Q: What does HSE06 (relaxed in HSE06) give for amorphous indium tin oxide (In:Sn = 9:1 in atomic ratio) with interstitial hydrogen (sample #1 (153 atoms), Fermi level at the CBM, relative to ½H2) (remark: a learned potential made the glass; not checked against measurements; includes a lasting rearrangement of the glass)?
A: The formation energy of a hydroxyl with two nearby trapped electrons at the most stable site in charge state -1 is 0.64 eV.

Q: What does HISS give for amorphous gallium zinc oxide (Ga:Zn = 2:1 in atomic ratio) with interstitial hydrogen (sample #8 (168 atoms), Fermi level at the CBM, relative to ½H2) (remark: a learned potential made the glass; not checked against measurements; includes a lasting rearrangement of the glass)?
A: The formation energy of a hydroxyl with two nearby trapped electrons at the most stable site in charge state -1 is -0.45 eV.

Q: What does HSE06 (relaxed in HSE06) give for oxygen vacancy in amorphous mixed In–Zn oxide, metal ratio In:Zn = 5:1 (sample #4 (174 atoms), Fermi level at the CBM, relative to ½O2) (remark: a learned potential made the glass; not checked against measurements)?
A: The defect formation energy at the lowest-energy site, q = +2 is 1.01 eV.

Q: What does DFT-HSE06 give for interstitial H in amorphous Sn-Zn oxide (Sn:Zn = 1:1) (155-atom sample no. 4, Fermi level at the conduction band minimum, against ½H2) (remark: a learned potential made the glass; not checked against measurements)?
A: The defect formation energy at the lowest-energy site, q = +1 is -1.33 eV, the most-stable-site formation energy (charge -1, only hydridic H counted at -1) is 0.87 eV and the formation energy of a hydroxyl with two nearby trapped electrons at the most stable site in charge state -1 is -0.31 eV.

Task: estimate the DD-PBE0 result for H_i defect in amorphous In-Ga-Sn oxide, cation ratio In:Ga:Sn = 4:1:1 (average over samples, Fermi energy at the conduction band bottom, with respect to ½H2) (remark: a learned potential made the glass; not checked against measurements).
Answer: defect formation energy at the lowest-energy site, q = +1 -1.27 eV and most-stable-site formation energy (charge -1, only hydridic H counted at -1) 0.76 eV

Q: What does HISS give for H_i defect in amorphous In-Sn-Zn oxide, cation ratio In:Sn:Zn = 4:1:1 (sample #5 (150 atoms), Fermi level at the CBM, relative to ½H2) (remark: a learned potential made the glass; not checked against measurements)?
A: The defect formation energy at the lowest-energy site, q = +1 is -1.39 eV and the most-stable-site formation energy (charge -1, only hydridic H counted at -1) is 0.59 eV.

Q: What does HSE06 (relaxed in HSE06) give for an extra H atom placed interstitially in amorphous In-Ga-Sn-Zn oxide with In:Ga:Sn:Zn = 2:1:1:2 (sample #6 (145 atoms), Fermi level at the CBM, relative to ½H2) (remark: a learned potential made the glass; not checked against measurements; includes a lasting rearrangement of the glass)?
A: The formation energy of a hydroxyl with two nearby trapped electrons at the most stable site in charge state -1 is 0.27 eV.

Q: What does HSE06 (relaxed in HSE06) give for interstitial H in amorphous In2O3 (in cells of 150 atoms) (mean over samples, Fermi level at the conduction band minimum, against ½H2) (remark: a learned potential made the glass; not checked against measurements)?
A: The defect formation energy at the lowest-energy site, q = +1 is -1.69 eV and the most-stable-site formation energy (charge -1, only hydridic H counted at -1) is 1.26 eV.

Q: What does DD-PBE0 give for H_i defect in amorphous In-Al-Zn oxide, cation ratio In:Al:Zn = 3:1:2 (sample #4 (154 atoms), Fermi level at the CBM, relative to ½H2) (remark: a learned potential made the glass; not checked against measurements; includes a lasting rearrangement of the glass)?
A: The formation energy of a hydroxyl with two nearby trapped electrons at the most stable site in charge state -1 is -0.45 eV.

Q: What does HISS give for amorphous indium tin oxide (In:Sn = 5:1 in atomic ratio) with interstitial hydrogen (sample #1 (155 atoms), Fermi level at the CBM, relative to ½H2) (remark: a learned potential made the glass; not checked against measurements; includes a lasting rearrangement of the glass)?
A: The formation energy of a hydroxyl with two nearby trapped electrons at the most stable site in charge state -1 is 0.32 eV.

Q: What does HSE06 (relaxed in HSE06) give for interstitial H in amorphous In-Ge oxide (In:Ge = 5:1) (155-atom sample no. 5, Fermi level at the conduction band minimum, against ½H2) (remark: a learned potential made the glass; not checked against measurements; includes a lasting rearrangement of the glass)?
A: The formation energy of a hydroxyl with two nearby trapped electrons at the most stable site in charge state -1 is -0.18 eV.

Task: estimate the DFT-r2SCAN result for amorphous indium tungsten oxide (In:W = 5:1 in atomic ratio) with interstitial hydrogen (sample #3 (165 atoms), Fermi level at the CBM, relative to ½H2) (remark: a learned potential made the glass; not checked against measurements).
Answer: defect formation energy at the lowest-energy site, q = +1 -0.95 eV, most-stable-site formation energy (charge -1, only hydridic H counted at -1) 0.51 eV and formation energy of a hydroxyl with two nearby trapped electrons at the most stable site in charge state -1 -0.44 eV